Computed values

The point defect In$_{\mathrm{Ga}}$ (next to 2 As and 2 Bi) in Ga$_{4}$As$_{3}$Bi (C2) (1 out of 24) was studied in r2SCAN, where its lattice constant a equals 8.302 Å, its lattice constant b equals 11.77 Å, its lattice constant c equals 4.126 Å, its mean distance from the doped site to its 4 nearest neighbours equals 2.685 Å and its change in volume per atom equals 0.952 %.
Within r2SCAN+SOC, the (10$\bar{1}$0) Mo$_{2}$HfN$_{3}$ surface (P6$_{3}$22) (8.7 Å thick film) (remark: doubtful: it includes the strain energy of another functional's geometry) is found to have a surface energy of 2.48 J/m2.
Within PBEsol, the (001) surface of wilkmanite (Ni3Se4) (C2/m) (5.3 Å film) is found to have a surface energy of 0.84 J/m2.
Within LDA, the (100) surface of AcHO2 (P21/m) (4.3 Å film) is found to have an electron affinity of 1.86 eV.
Si3Ge2Sn (I-4m2) was studied in PBEsol, where its shear modulus (Hill average) equals 45.39 GPa, its Young's modulus (Hill average) equals 113.0 GPa, its elastic constant C11 equals 138.7 GPa, its elastic constant C12 equals 33.11 GPa and its elastic constant C13 equals 50.08 GPa.
the (10$\bar{1}$0) Pt$_{3}$HfMg$_{2}$ surface (P$\bar{3}$m1) (11.8 Å thick film) was studied in HSE06 (remark: doubtful: it includes the strain energy of another functional's geometry), where its surface energy equals 1.61 J/m2.
the (010) GaNiV$_{4}$ surface (Cmmm) (12.4 Å thick film) was studied in HSE06, where its work function equals 4.99 eV.
MgY2S3 (P-3m1) was studied in HSE06, where its calculated band gap equals 0.00 eV.